{"compound": "low-density a-InGaZnO4 (ρ = 5.53 g/cm³)", "system": "O atom (bonded to 1 In and 2 Ga; to 1 In, 2 Ga and 1 Zn without the defect; 2.85 Å from the defect) at interstitial H (charge -1; as a hydroxyl; nearest metals Ga at 2.4 Å, Zn at 2.5 Å, Ga at 2.7 Å, In at 2.9 Å and Zn at 3.0 Å)", "method": "LAK on r2SCAN geometries", "remark": "such values missed their lab check; a learned potential made the glass; metals trap two of the electrons, and in HSE06 such forms are almost never as stable as charge +1; includes a lasting rearrangement of the glass; the sign means little, as η is near 1", "electric quadrupole coupling constant C_Q of the O-17 nucleus [MHz]": 4.18}